Calculated properties

- monoclinic YCO (#12), on the lattice of LaCO: PBEsol computed energy gap 3.4 eV